Calculated properties

r²SCAN predicts that a (10-11)-oriented surface of SrAlSi (strontium aluminum silicide) [P-6m2, no. 187] has a surface energy σ of 0.7 J/m².

r2SCAN+rVV10 predicts that a (10-10)-oriented surface of Y2Ge (yttrium germanide) [P-62m, no. 189] has a surface energy σ of 1.2 J/m².